Simulation summary

- CsGd2CuSe3S (No. 63): r²SCAN+rVV10 field gradient Vzz (S) 6.05 ×10²¹ V/m², field gradient's asymmetry (S) 0.01, quadrupole coupling size (S) 10.2 MHz, highest NQR line (S) 5.08 MHz
- ScZrGe2 (No. 38): r²SCAN field gradient Vzz (Sc) -0.28 ×10²¹ V/m², field gradient's asymmetry (Sc) 0.63, quadrupole coupling size (Sc) 1.50 MHz, highest NQR line (Sc) 0.309 MHz, field gradient Vzz (Zr) 0.74 ×10²¹ V/m², field gradient's asymmetry (Zr) 0.90
- CaMn2SbO4 (No. 15): r²SCAN+U field gradient Vzz (Ca) 3.39 ×10²¹ V/m², field gradient's asymmetry (Ca) 0.80, quadrupole coupling size (Ca) 3.35 MHz, highest NQR line (Ca) 0.668 MHz, field gradient Vzz (Sb) -44.5 ×10²¹ V/m², field gradient's asymmetry (Sb) 0.08
- VCr5Mn6 (Cmmm): r²SCAN field gradient Vzz (V) -0.25 ×10²¹ V/m², field gradient's asymmetry (V) 0.56, quadrupole coupling size (V) 0.317 MHz, highest NQR line (V) 0.066 MHz
- LaYMn4Si4 (No. 123): r²SCAN field gradient Vzz (La) -0.63 ×10²¹ V/m², field gradient's asymmetry (La) 0.00, quadrupole coupling size (La) 3.13 MHz, highest NQR line (La) 0.671 MHz, field gradient Vzz (Y) -2.38 ×10²¹ V/m², field gradient's asymmetry (Y) 0.00
- PbSn2Br6 (No. 166): r²SCAN+rVV10 field gradient Vzz (Pb) 4.24 ×10²¹ V/m², field gradient's asymmetry (Pb) 0.00, field gradient Vzz (Sn) 2.22 ×10²¹ V/m², field gradient's asymmetry (Sn) 0.00
- Sr2Ni2As2N (No. 12): r²SCAN field gradient Vzz (N) 1.06 ×10²¹ V/m², field gradient's asymmetry (N) 0.21, quadrupole coupling size (N) 0.525 MHz, highest NQR line (N) 0.421 MHz
- Nb2VW2Mo4 (No. 12): r²SCAN field gradient Vzz (Nb) 2.56 ×10²¹ V/m², field gradient's asymmetry (Nb) 0.52, quadrupole coupling size (Nb) 19.8 MHz, highest NQR line (Nb) 3.22 MHz, field gradient Vzz (V) 0.54 ×10²¹ V/m², field gradient's asymmetry (V) 0.84
- Sc3Zn4Ga2 (No. 12): r²SCAN field gradient Vzz (Ga) 6.18 ×10²¹ V/m², field gradient's asymmetry (Ga) 0.01, quadrupole coupling size (Ga) 25.6 MHz, highest NQR line (Ga) 12.8 MHz
- AgMgF3 (No. 148): r²SCAN field gradient Vzz (F) -2.93 ×10²¹ V/m², field gradient's asymmetry (F) 0.57
- YPd4Sn (C2/m): r²SCAN field gradient Vzz (Y) 2.14 ×10²¹ V/m², field gradient's asymmetry (Y) 0.84, field gradient Vzz (Sn) -8.91 ×10²¹ V/m², field gradient's asymmetry (Sn) 0.31
- K2TeCl5 (Cmcm): r²SCAN+rVV10 field gradient Vzz (K) 1.20 ×10²¹ V/m², field gradient's asymmetry (K) 0.07, quadrupole coupling size (K) 1.75 MHz, highest NQR line (K) 0.877 MHz, field gradient Vzz (Te) -92.8 ×10²¹ V/m², field gradient's asymmetry (Te) 0.03